We ran DFT (LDA) on a (100) slab of monoclinic BiCaS2Br (space group C2/m) (13.2 Å slab) and found that its ionization potential is 5.79 eV.